First-principles data

Compound; Space group; Functional; Result
NaHfON; R3m; HSE06; calculated lowest direct bandgap 5.19 eV
Mg5Tl; R3; r²SCAN; calculated bandgap 0.00 eV